| Compound | Symmetry | Case | Method | Remark | Result | observed |
|---|---|---|---|---|---|---|
| Cs₂AgRhCl₆ | P3̄m1 | (101̄0)-plane biaxial strain: -1% | DFT-PBEsol | - | calculated smallest direct gap 1.395 eV | - |
| O | Cmcm | under an applied pressure of 3 GPa | r2SCAN+D3(BJ) | - | calculated smallest direct gap 1.114 eV | - |
| ordered InP₀.₂As₀.₈ | I4̄ | - | GW (G0W0@HSE06) | - | calculated smallest direct gap 0.587 eV | - |
| Li₂PbGeCl₆ | R3 | - | HISS | - | calculated smallest direct gap 5.311 eV; directional harmonic mean hole mass ⟨1/mh*⟩⁻¹ 3.063 m₀; Voigt–Reuss–Hill shear modulus 6.48 GPa; polycrystalline Young's modulus (Hill) 16.72 GPa; c11 28.17 GPa; c12 13.90 GPa | - |
| wurtzite ZnSe | P63mc | - | mBJ | - | calculated smallest direct gap 2.867 eV | band gap = 2.8 eV (wurtzite, 0 K, direct) |
| Sc₂InN₃ | P3̄m1 | +1% axial strain in the [0001] direction | DFT-HSE06 | - | calculated smallest direct gap 3.269 eV | - |
| Ag₃AsSe₄ | P4̄3m | - | DFT-HSE06 | doubtful | calculated smallest direct gap 0.673 eV | - |
| Au₂SiTe₃ | Cmc2₁ | - | HSEsol | - | calculated smallest direct gap 1.553 eV | - |
| Cd₂Be₃S₃Se₂ | Imm2 | - | evGW0@PBEsol | - | calculated smallest direct gap 2.910 eV | - |
| HfSe₃ | P2₁/m | (001)-plane biaxial strain: -1.5% | HISS | - | calculated smallest direct gap 1.427 eV | - |
| PdSnS₄ | C2/m | - | r2SCAN+D3(BJ) | - | calculated smallest direct gap 1.204 eV | - |
| PbSiS4 | I-4 | - | DFT-r2SCAN | - | calculated smallest direct gap 1.356 eV | - |
| Ba₂YSbO₆ | R3̄ | using the Ba₂BiSbO₆ cell parameters | PBEsol0 | - | calculated smallest direct gap 5.855 eV | - |
| ZnGa2SiO6 | P-3m1 | on the lattice of ZnGa2GeO6 | PBEsol+U+D3(BJ) | - | calculated smallest direct gap 0.664 eV | - |
| GaAlNAs | Cc | using the GaAlNP cell parameters | DFT-PBEsol | - | calculated smallest direct gap 1.368 eV | - |
| MgP₄ | P2₁/c | under an applied pressure of 5 GPa | M06-HF | - | calculated smallest direct gap 5.079 eV | - |